Simulation summary

amorphous InGaZnO4 (cooled at 3 K/ps), O atom (neighbours Ga at 1.86 Å (which has 4 O), Ga at 1.89 Å (3 O), Zn at 1.96 Å (4 O); 2.89 Å from the defect) at an O vacancy (charge +1; the missing O was bonded to 1 Ga and 2 Zn; nearest metals Ga at 1.8 Å, Zn at 2.1 Å, Zn at 2.1 Å, Zn at 3.2 Å and Zn at 3.5 Å) by HSE06 on r2SCAN geometries (remark: not checked against measurements; a learned potential made the glass; this form is never the stable one in HSE06) -> isotropic ¹⁷O hyperfine coupling -68.4 MHz, principal ¹⁷O hyperfine value (smallest in size) -58.4 MHz, principal ¹⁷O hyperfine value (middle in size) -58.8 MHz, principal ¹⁷O hyperfine value (largest in size) -88.0 MHz